First-principles data

| compound | case | functional | remark | deepest penetration of the xenon projectile beneath the uppermost slab atom (negative if it stays above that atom) [Å] | greatest recoil energy of any of the slab's atoms [eV] |
|---|---|---|---|---|---|
| clean Pt(111) | one impact of a neutral 6.8 eV Xe atom, impact at 45° to the surface normal on a slab at 0 K, incoming line at perpendicular distances of 0.88 and 1.29 Å from two uppermost Pt atoms | PBEsol molecular dynamics | not checked against measurements; one trajectory, not a mean | -1.81 | 2.35 |